Simulation summary

Br atom loss from gaseous RuCl2Br to form RuCl2 / PBE0-D3(BJ)//ωB97X-D3(BJ) (remark: not checked against measurements) / 0 K bond dissociation energy: 1.99 eV